| compound | symmetry | system | method | remark | result | measured |
|---|---|---|---|---|---|---|
| TaBSe | R-3m | - | rVV10 | - | lowest ω_opt(Γ) (< 0 if imaginary) 88.74 1/cm | - |
| HfO2 | P42/nmc | +2% uniaxial strain along [110], other dimensions held | DFT (LDA) | - | calculated bandgap energy 4.4 eV | unstrained HfO2 (phase not stated): band gap 6.07 eV |
| CoZr2Si2 | Immm | - | DFT (r2SCAN) | - | D_calc 6.253 g/cm³; mean nearest-neighbour distance 2.479 Å; unit-cell parameter a 3.672 Å; lattice parameter b 5.187 Å; c lattice constant 8.297 Å; mean distance d_avg of the 4 nearest atoms from the Co site 2.275 Å | - |
| BiSbOS2 | P4/nmm | - | HSE06+D3(BJ) | - | calculated minimum direct energy gap 0.539 eV | - |
| Tl2La2SSe3 | P3m1 | - | HSE06+BSE | - | refractive index at 589 nm including excitonic effects 3.016 | - |
| NiFe7 | Im-3m | - | PBEsol+SOC | - | near-Fermi-level density of states (DOS, window half-width ≈ 0.2 eV) 0.987 states/eV per atom; maximum site-projected spin moment 2.546 μB; maximum absolute local orbital moment 0.066 μB | - |
| Pd2NiTi3Ge3 | Amm2 | - | DFT-PBEsol | - | near-Fermi-level density of states (DOS, window half-width ≈ 0.2 eV) 0.557 states/eV per atom | - |
| V2Pd5Pt | I4/mmm | - | DFT (LDA) | not the ground state | near-Fermi-level density of states (DOS, window half-width ≈ 0.2 eV) 1.178 states/eV per atom; spin polarisation of the electronic states near the Fermi level 87.77 %; maximum site-projected spin moment 1.198 μB | - |